H at the Σ11 [1-10] symmetric tilt grain boundary with (113) boundary plane in fcc Ir, solute coverage of 1.17 nm⁻² | r2SCAN (remark: this method missed its lab check) | most negative segregation energy among the sites, from the most stable site in bulk Ir (negative = attractive) -0.43 eV